slab model of the tetragonal HfO2 (100) surface (P42/nmc, free-standing, 10 cation layers), Miller indices referred to a 3.6 × 3.6 × 5.2 Å cell, clean surface by PBEsol on r²SCAN+rVV10 geometries (remark: not checked against measurements) → energy of the crystal that it was cut from relative to the bulk monoclinic (P21/c) phase 134.8 meV per cation
freestanding ZrO2 membrane with (111) faces and 5 cation layers, derived from the centrosymmetric Pbcn polymorph, Miller indices referred to a 5.0 × 5.6 × 5.2 Å cell, clean surface by one-shot HSE06 on r²SCAN+rVV10 orbitals and geometries (remark: not checked against measurements) → energy of the crystal that it was cut from relative to the bulk monoclinic (P21/c) phase 108.6 meV per cation